When BaPdWO<sub>6</sub> (11-22) in P312 (outermost layer half a plane of O, subsurface O, half a plane of O and BaPdW) is calculated with r2SCAN meta-GGA, the unoccupied surface-state position below the conduction band edge is 1.25 eV and the half the trace of the surface stress tensor (tensile positive) is 0.3 N/m.

When the (010) surface of SiSeS in Ima2 (ending in Se over S) is calculated with r2SCAN+rVV10, the specific surface energy is 0.13 J m⁻².

We ran r2SCAN with HSE06 band edges on silicon-site phosphorus in Cu<sub>2</sub>BeSiSe<sub>4</sub> in I-42m (Δμ at the growth limit of lowest defect ΔH<sub>f</sub>) and found that its formation energy ΔE<sub>f</sub> with the Fermi level at the center of the bandgap is 2.10 eV.

When bismuth-site dysprosium in Bi<sub>2</sub>GeO<sub>5</sub> in Cmc2<sub>1</sub> (Δμ at the growth limit of lowest defect ΔH<sub>f</sub>) is calculated with r2SCAN with HSE06 band edges (remark: further charges may be stable), the formation energy ΔE<sub>f</sub> with the Fermi level at the center of the bandgap is 0.40 eV.

When GaCr<sub>4</sub>S<sub>8</sub> (100) in F-43m (outermost layer 2 S, subsurface Cr<sub>2</sub>S<sub>2</sub>) is calculated with r2SCAN meta-GGA, the half the trace of the surface stress tensor (tensile positive) is 0.9 N/m.

We ran r2SCAN+rVV10 with HSE06 band edges on molybdenum-site rhenium in WMoSe<sub>4</sub> in Cmm2 and found that its no. of unpaired e⁻ (charge +1) is 0.00 and its no. of unpaired e⁻ (charge 0) is 1.

We ran HSE06 hybrid DFT on Al on Hf's site next to Y on Hf's site in monoclinic HfO2 in P21/c (remark: the host may rearrange around Al_Hf–Y_Hf(0); the host may rearrange around Al_Hf(+1)) and found that its binding energy of the complex for Al<sub>Hf</sub>[+] + Y<sub>Hf</sub>[-] → (Al<sub>Hf</sub>–Y<sub>Hf</sub>)[0] (positive = bound) is 1.70 eV.

We ran DD-RSH-CAM on interstitial F in Ag2TiF6 in P42/mnm (remark: further charges may be stable) and found that its E(0/-) - E<sub>VBM</sub> is 2.66 eV and its E<sub>CBM</sub> - E(0/-) is 4.88 eV.

When aluminum-site gadolinium in AlN is calculated with r2SCAN with HSE06 band edges, the ZPL position for electron capture by a center of charge +1 is 5.03 eV, the d<sub>FC</sub> (electron capture, initial charge state +1) is 0.68 eV, the mean phonon energy E<sub>ph</sub> for capture of an electron by the +1 charge state is 71 meV, the Huang–Rhys factor S (lower bound, electron capture, q = +1) is 9.6, the classical barrier for nonradiative electron capture in the +1 charge state is 6.92 eV and the E<sub>em</sub> (radiative e⁻ capture, initial charge +1) is 4.35 eV.

We ran r2SCAN meta-GGA on a random alloy of Ba0.5Sr0.5MoO4 in I41/a and found that its mean nearest-neighbour Ba–O distance is 2.74 Å and its mean nearest-neighbour Sr–O distance is 2.63 Å.

When calcium-site gadolinium in CaGa<sub>2</sub>S<sub>4</sub> in Fddd (8a position with (x, y, z) = (0.12, 0.12, 0.12)) is calculated with r2SCAN with HSE06 band edges, the ZPL energy for hole capture by the 0 charge state is 3.32 eV, the structural relaxation energy after a defect of charge 0 captures a hole is 0.20 eV, the peak emission energy E<sub>em</sub> for hole capture at charge 0 (if radiative) is 3.12 eV and the PL FWHM (300 K, hole capture, initial charge 0) is 0.24 eV.

When oxygen-site nitrogen in BiZn<sub>2</sub>VO<sub>6</sub> in P-1 (Wyckoff 2i, at 0.44 0.62 0.19 in direct coordinates) is calculated with r2SCAN with HSE06 band edges, the ZPL position for electron capture by a center of charge 0 is 2.78 eV, the d<sub>FC</sub> (electron capture, initial charge state 0) is 0.80 eV, the mean phonon energy E<sub>ph</sub> for capture of an electron by the 0 charge state is 71 meV, the Huang–Rhys factor S (lower bound, electron capture, q = 0) is 11.2, the classical barrier for nonradiative electron capture in the 0 charge state is 1.24 eV and the E<sub>em</sub> (radiative e⁻ capture, initial charge 0) is 1.98 eV.